a shorted capacitor of tetragonal (P4mm) BaTiO3 (001) on SrO-ended SrRuO3(001) and under Ag(001), 17 cation planes thick, ending in TiO2, cubic perovskite SrRuO3 and fcc Ag strained to fit the film, abrupt single-domain model, polarized away from the top interface, planes counted from the interface that the polarization points away from / r2SCAN+rVV10 (remark: not checked against measurements) / cation–anion polar displacement along the film normal in cation plane 13 0.15 angstrom / cation–anion polar displacement along the film normal in cation plane 14 0.13 angstrom / cation–anion polar displacement along the film normal in cation plane 15 0.15 angstrom / cation–anion polar displacement along the film normal in cation plane 16 0.14 angstrom / cation–anion polar displacement along the film normal in cation plane 17 0.11 angstrom
short-circuited Ag(001)/PbZr$_{0.5}$Ti$_{0.5}$O$_3$(001)/Ag(001) capacitor with a tetragonal P4mm film, 16 cation planes thick, ending in (Zr,Ti)O2 below and PbO above, ordered alloy, fcc Ag strained to fit the film, single domain, polarized toward the top interface, planes counted from the interface that the polarization points away from / r2SCAN+rVV10 (remark: not checked against measurements) / cation–anion polar displacement along the film normal in cation plane 13 0.34 angstrom / cation–anion polar displacement along the film normal in cation plane 14 0.45 angstrom / cation–anion polar displacement along the film normal in cation plane 15 0.34 angstrom / cation–anion polar displacement along the film normal in cation plane 16 0.43 angstrom
short-circuited Ir(001)/PbTiO$_3$(001)/Ir(001) capacitor with a tetragonal P4mm film, 16 cation planes thick, ending in TiO2 below and PbO above, fcc Ir strained to fit the film, abrupt single-domain model, polarized toward the top interface, planes counted from the interface that the polarization points away from / r2SCAN+rVV10 (remark: not checked against measurements) / cation–anion polar displacement along the film normal in cation plane 13 0.36 angstrom / cation–anion polar displacement along the film normal in cation plane 14 0.51 angstrom / cation–anion polar displacement along the film normal in cation plane 15 0.37 angstrom / cation–anion polar displacement along the film normal in cation plane 16 0.54 angstrom